First-principles data

According to r2SCAN shifted to the HSE06 gap, trigonal HgPdTeO6 in P-31c, trigonal has a refractive index at long wavelengths of 2.44, an electronic permittivity of 5.93, a refractive index at 589 nm of 2.63, a birefringence at long wavelengths of 0.219, a birefringence at 589 nm of 0.282 and a Abbe number of 8.1.
At the r2SCAN+rVV10 shifted to the HSE06 gap level, RbK2AgBr4 in Cmcm shows a refractive index at long wavelengths of 1.69, an electronic permittivity of 2.87, a refractive index at 589 nm of 1.72, a birefringence at long wavelengths of 0.022, a birefringence at 589 nm of 0.026 and a Abbe number of 31.